Computed values

compound; symmetry; method; result
Li2HgSe2; C2/m; hybrid DFT (HSE06); calculated least direct gap 2.74 eV
BaAg; Cmcm; DFT (PBE); energy of formation -0.3 eV/atom
Ti5N4H; R-3m; linear response in r2SCAN; electron-phonon coupling λ 0.90
Ca2Pd2Ge; Fdd2; DFT (r2SCAN); "share of sunlight that a flat surface absorbs 43 %; plasmonic quality −ε1/ε2 at 633 nm 0.36; reflectance at 633 nm 59 %; transmittance of daylight through a film 10 nm thick 36 %; contrast of the reflectance between polarisations at 633 nm 21 points; ratio of the second-greatest to the greatest of the three principal plasma energies 0.83"